formula	system	method	remark	stable charge with the Fermi level at the VBM of orthorhombic Hf0.5Zr0.5O2 [e]	stable charge with the Fermi level at the CBM of orthorhombic Hf0.5Zr0.5O2 [e]
single oxygen vacancy near the interface between (100)-oriented orthorhombic Hf₀.₅Zr₀.₅O₂ and the amorphous Al₂O₃ beneath it	3.4 Å from interface 1 in a-Al₂O₃, coordinated by 3 Al	HISS	one site in one model; shallow levels aren't counted; the defect moves or rebonds away from this site; a lower structure may be missing	2	0.00
substitutional Zr on the Si site near the interface of orthorhombic Hf₀.₅Zr₀.₅O₂(100) on amorphous SiO₂	1.5 Å from interface 1 in a-SiO₂, coordinated by 4 O	TASK	one site in one model; shallow levels aren't counted	0.00	-1